Computed values

Compound  Case  Theory  Remark  Average bond length for the stretching mode [angstrom]
Q³ α-cristobalite SiO2(101) surface (4.9 SiOH nm⁻²)  band of the C-C stretch of CH3 bonded to C (mixed with the antisymmetric N-C stretch of CH2 bonded to C and N; the highest in wavenumber of 3 such; one mode per cell) at the reacting site after the step O-H* + SiMe3(NEt2) → O-SiMe2(NEt2)* + CH4, 1.6 nm² supercell  PBEsol  the product may have lower forms  1.519